r2SCAN+rVV10 run on tetragonal SrTiO3(001) with a SrO top layer, initially bare, after 0.8 HBr per nm² are adsorbed, cell area 1.21 nm² (remark: from a provisional projection) finished: mean H-O ICOHP (added H bonded to 1 O) = -9.37 eV, mean H-O bond order ICOBI (added H bonded to 1 O) = 0.74